[RPBE-D3//r2SCAN+rVV10] CO2 adsorbed on Si(100)-(2×1), with one NH2 and one H on each dimer, and every NH2 on the same side of the row, coverage 0.85 per nm², reacted: 1 of its O on 1 Si, its C on 1 Si, inserted into a surface bond, and in the surface 1 Si-Si bond opened (remark: not checked against measurements; other products may be lower): reactive adsorption energy from the gas (negative if exothermic) = -0.36 eV
[ωB97M-V//r2SCAN+rVV10] SiH2I2/β-Si3N4(0001) (clean surface), coverage 0.67 per nm², reacted: split into SiH2I (on N and Si) and I (on Si), 1 I-Si bond opened (remark: not checked against measurements; the surface is metastable, as it has a lower form; other products may be lower): reactive adsorption energy from the gas (negative if exothermic) = -4.00 eV
[rev-vdW-DF2//r2SCAN+rVV10] Sn(NMe2)4 adsorbed on Ge(100)-(2×1), with one H on each dimer atom, coverage 0.78 per nm², reacted: SnC8H25N4 (with H from the surface, on Ge) (remark: not checked against measurements; other products may be lower): reactive adsorption energy from the gas (negative if exothermic) = -1.41 eV
[HSE06-D3//r2SCAN+rVV10] atomic N adsorbed on hydroxylated α-Al2O3(1-102), with 4.1 terminal OH and 4.1 bridging OH per nm², coverage 0.82 per nm², reacted: NH (with H from the surface, on Al and O) (remark: not checked against measurements; other products may be lower): reactive adsorption energy from the gas (negative if exothermic) = -2.42 eV